First-principles data

We ran DFT (PBEsol) on orthorhombic ordered In₀.₈Ga₀.₂Sb (#44) (strained +1.2% in shear between [010] and [100]) and found that its average nearest-neighbour interatomic distance is 2.754 angstrom, its shortest Ga nearest-neighbour distance is 2.656 angstrom and its longest center-to-vertex distance in the Ga coordination polyhedron is 2.703 angstrom.